transition-state theory on PBEsol run on adsorbed Pd monomer at a type-B step (triangular microfacet) on Pt(111) (remark: the same calculation in r2SCAN+rVV10 missed its lab check on barriers) finished: rate per path of hopping along the step's foot (25 °C) = 3700 s⁻¹, rate per path of hopping along the step's foot (100 °C) = 210000 s⁻¹, rate per path of hopping along the step's foot (250 °C) = 2.1e+07 s⁻¹, rate per path of hopping along the step's foot (400 °C) = 2.6e+08 s⁻¹
transition-state theory on PBEsol run on Mo/Nb(110), single adatom at a close-packed step (remark: the same calculation in r2SCAN+rVV10 missed its lab check on barriers; the adatom is metastable, as it's lower once it enters or rearranges the surface) finished: rate per path of hopping along the step's foot (25 °C) = 400000 s⁻¹, rate per path of hopping along the step's foot (100 °C) = 8.9e+06 s⁻¹, rate per path of hopping along the step's foot (250 °C) = 3e+08 s⁻¹, rate per path of hopping along the step's foot (400 °C) = 2.1e+09 s⁻¹
transition-state theory on PBEsol with r2SCAN+rVV10's prefactor run on one Bi adatom at the A step of Au(111), the step with a square microfacet (remark: the same calculation in r2SCAN+rVV10 missed its lab check on barriers) finished: rate per path of hopping along the step's foot (25 °C) = 1100 s⁻¹, rate per path of hopping along the step's foot (100 °C) = 81000 s⁻¹, rate per path of hopping along the step's foot (250 °C) = 1.1e+07 s⁻¹, rate per path of hopping along the step's foot (400 °C) = 1.7e+08 s⁻¹
transition-state theory on r2SCAN+rVV10 run on one Au adatom at the A step of Mg(0001), the step with a square microfacet (remark: this method missed its lab check on barriers; the adatom is metastable, as it's lower once it enters or rearranges the surface) finished: rate per path of hopping along the step's foot (25 °C) = 330 s⁻¹, rate per path of hopping along the step's foot (100 °C) = 31000 s⁻¹, rate per path of hopping along the step's foot (250 °C) = 5.6e+06 s⁻¹, rate per path of hopping along the step's foot (400 °C) = 9.9e+07 s⁻¹
transition-state theory on r2SCAN+rVV10 with RPBE's prefactor run on one Sb adatom at the A step of Co(0001), the step with a square microfacet (remark: this method missed its lab check on barriers) finished: rate per path of hopping along the step's foot (25 °C) = 4.5e+06 s⁻¹, rate per path of hopping along the step's foot (100 °C) = 6.3e+07 s⁻¹, rate per path of hopping along the step's foot (250 °C) = 1.3e+09 s⁻¹, rate per path of hopping along the step's foot (400 °C) = 6.8e+09 s⁻¹
transition-state theory on PBEsol with r2SCAN+rVV10's prefactor run on one Zr adatom at the A step of Al(111), the step with a square microfacet (remark: the same calculation in r2SCAN+rVV10 missed its lab check on barriers; the adatom is metastable, as it's lower once it enters or rearranges the surface) finished: rate per path of hopping along the step's foot (25 °C) = 1.2e+08 s⁻¹, rate per path of hopping along the step's foot (100 °C) = 8.8e+08 s⁻¹, rate per path of hopping along the step's foot (250 °C) = 8.8e+09 s⁻¹, rate per path of hopping along the step's foot (400 °C) = 3.1e+10 s⁻¹
transition-state theory on RPBE with PBEsol's prefactor run on Bi/Rh(100), single adatom at a close-packed step (remark: the same calculation in r2SCAN+rVV10 missed its lab check on barriers) finished: rate per path of hopping along the step's foot (25 °C) = 58000 s⁻¹, rate per path of hopping along the step's foot (100 °C) = 1.9e+06 s⁻¹, rate per path of hopping along the step's foot (250 °C) = 1.1e+08 s⁻¹, rate per path of hopping along the step's foot (400 °C) = 9.6e+08 s⁻¹
transition-state theory on RPBE with r2SCAN+rVV10's prefactor run on a single Ir adatom at a B step (with a triangular microfacet) of Re(0001) (remark: the same calculation in r2SCAN+rVV10 missed its lab check on barriers) finished: rate per path of hopping along the step's foot (25 °C) = 1.1 s⁻¹, rate per path of hopping along the step's foot (100 °C) = 290 s⁻¹, rate per path of hopping along the step's foot (250 °C) = 170000 s⁻¹, rate per path of hopping along the step's foot (400 °C) = 5.8e+06 s⁻¹